First-principles data

| compound | symmetry | case | functional | valence band maximum below the vacuum level [eV] |
|---|---|---|---|---|
| gallium aluminum phosphide Ga5AlP6 | Cm | (010) slab, slab thickness = 17.3 Å | HSE06@PBE | 5.8 |